{"compound": "As dangling bond (backed by one As, one Ga and one In) with added F near the interface of Al2O3 on As-terminated In0.5Ga0.5As(001)", "system": "0.9 Å into the In0.5Ga0.5As from interface 1, the upper As-terminated (001) face of In0.5Ga0.5As against Al2O3", "method": "r2SCAN", "remark": "one site in one model; the site was built around H, so may be tight; a lower structure may be missing; the passivant doesn't stay bonded at the defect; the defect moves or rebonds away from this site; not checked against measurements", "binding energy (positive if bound) relative to interstitial F 8.6 Å into the In0.5Ga0.5As (Fermi level at the VBM of In0.5Ga0.5As) [eV]": 2.20, "binding energy (positive if bound) relative to interstitial F 8.6 Å into the In0.5Ga0.5As (Fermi level at mid-gap of In0.5Ga0.5As) [eV]": 2.11, "binding energy (positive if bound) relative to interstitial F 8.6 Å into the In0.5Ga0.5As (Fermi level at the CBM of In0.5Ga0.5As) [eV]": 2.07}